Calculated properties

## SnO(001)/ZnGeP2(100) interface
r²SCAN+rVV10 with HSE06 band edges results
valence band offset of the film with respect to the substrate: 0.109 eV
conduction band offset of the film with respect to the substrate: -1.52 eV

## Cm InGa3N4(010) [wurtzite (11-20)] on P63mc ZnO(11-20)
r²SCAN+rVV10 with HSE06 band edges results
valence band offset of the film with respect to the substrate: 0.996 eV
conduction band offset of the film with respect to the substrate: 0.662 eV

## Ag3Sn(001) deposited on TiN(100), lattice match 2
r²SCAN+rVV10 results
work of separation: 1.09 J/m²
closest atomic contact across the interface: 2.49 angstrom
junction contact potential: 1.54 eV

## Pd(111) bonded to SrF2(110)
r²SCAN+rVV10 results
remark: this method failed a lab check: a work of adhesion's change between two substrates
work of separation: 0.570 J/m²
W_ad (capped at 2γ_metal): 0.574 J/m²
θ_c: 134 deg

## ZrSi2(010) deposited on Bi2Ir2O7(100)
r²SCAN+rVV10 results
work of separation: 4.32 J/m²
closest atomic contact across the interface: 1.89 angstrom
junction contact potential: 0.0513 eV

## GaSb/In0.25Al0.3125Ga0.4375As0.5625Sb0.4375 on GaSb(001)
HSE06 with spin–orbit coupling results
conduction band offset of the second layer with respect to the first layer: -0.236 eV
valence band offset of the first layer with respect to the second layer: 0.281 eV
calculated band gap of the first layer: 0.589 eV
calculated band gap of the second layer: 0.634 eV

## NiAs(10-10)/SnO2(101)
r²SCAN+rVV10 with HSE06 band edges results
remark: this method failed a lab check: a barrier's change between two metals on one substrate
n-type SBH: -0.0350 eV
p-type SBH: 2.89 eV

## hexagonal La(0001) deposited on Fe(110)
r²SCAN+rVV10 results
work of separation: 3.13 J/m²
closest atomic contact across the interface: 2.71 angstrom
junction contact potential: -1.65 eV

## Na(100) deposited on LaTe(100)
r²SCAN+rVV10 results
work of separation: 0.391 J/m²
closest atomic contact across the interface: 2.98 angstrom
junction contact potential: -0.168 eV

## TiW(100) [bcc (100)]/BaAl2Te4(100)
r²SCAN+rVV10 with HSE06 band edges results
remark: this method failed a lab check: a barrier's change between two metals on one substrate
n-type SBH: 0.296 eV
p-type SBH: 1.72 eV

## NbFeSb(110)/Ge(110) interface
r²SCAN+rVV10 with HSE06 band edges results
valence band offset of the film with respect to the substrate: -0.0942 eV
conduction band offset of the film with respect to the substrate: 0.491 eV

## Nb3Au(110)/SrAl4O7(001)
r²SCAN+rVV10 with HSE06 band edges results
remark: this method failed a lab check: a barrier's change between two metals on one substrate
n-type SBH: 1.51 eV
p-type SBH: 4.08 eV

## Li2O(111) deposited on Bi2O2Se(112)
r²SCAN+rVV10 results
work of separation: 0.854 J/m²
closest atomic contact across the interface: 1.81 angstrom
interface dipole potential: -1.17 eV

## β-AlGaO3/β-Al0.5Ga1.5O3 on β-AlGaO3(001)
a dielectric-dependent hybrid with spin–orbit coupling results
conduction band offset of the second layer with respect to the first layer: -0.532 eV
calculated band gap of the first layer: 6.35 eV
calculated band gap of the second layer: 5.66 eV

## InGaP2(112) [zincblende (110)] deposited on Rb2Se(110)
r²SCAN+rVV10 results
work of separation: 0.719 J/m²
closest atomic contact across the interface: 2.64 angstrom
interface dipole potential: 2.35 eV

## Fm-3m Cu(110) on P42/mnm TiO2(100)
r²SCAN+rVV10 with HSE06 band edges results
remark: this method failed a lab check: a barrier's change between two metals on one substrate
n-type SBH: 0.463 eV
p-type SBH: 2.91 eV